Computed values

Task: estimate the r2SCAN result for Mn at infinite dilution in CsCl-type AlSc (remark: it replaces Al; with a chemical potential of -0.76 eV for the replaced atom).
Answer: enthalpy of dissolution of the solute from its elemental form -0.07 eV

Q: What does r2SCAN give for Mn at infinite dilution in erbium phosphide (Fm-3m, no. 225) (remark: it replaces Er; with a chemical potential of -3.72 eV for the replaced atom)?
A: The enthalpy of dissolution of the solute from its elemental form is 0.38 eV.

Task: estimate the r2SCAN result for a dilute C solute on O's site in IrO2 (P42/mnm) (remark: with a chemical potential of -1.42 eV for the replaced atom).
Answer: enthalpy of dissolution of the solute from its elemental form 1.66 eV

Q: What does r2SCAN give for a dilute Sb solute in FeNi8 (I4/mmm) (remark: it replaces Fe; with a chemical potential of -0.54 eV for the replaced atom)?
A: The enthalpy of dissolution of the solute from its elemental form is 0.21 eV.